At the DFT-LDA level, a substitutional As impurity at the Ge site (site 5 of 6) in Sn$_5$SiGe$_6$ (No. 156) (16.7% As-doped) shows a calculated gap between the highest occupied and lowest unoccupied levels of 0.000 eV. According to GGA-PBEsol, MnFe (No. 221) has a DOS spin polarization near E$_F$ of 49.39 % and a maximum site-projected spin moment of 1.613 μ_B. At the GGA-PBE level, a substitutional Al impurity at the Ge site (site 2 of 4) in Ti$_9$WGe$_6$ (No. 38) (on 1 of 12 sublattice sites) shows a near-Fermi-level density of states (DOS, window half-width ≈ 0.4 eV) of 0.811 states/eV per atom. According to PET-MAD-S 1.6 (machine-learned potential), the (11$\bar{2}$0) facet of InScZnO$_4$ (No. 160) (8.5-Å-thick slab) has a specific surface energy of 1.2 J/m2.